Simulation summary

When Sb on Si's site in hexagonal WSi2 (P6222) (in the growth that favours it most) is calculated with r2SCAN with HSE06 band edges, the formation energy with the Fermi level at midgap is 3.34 eV.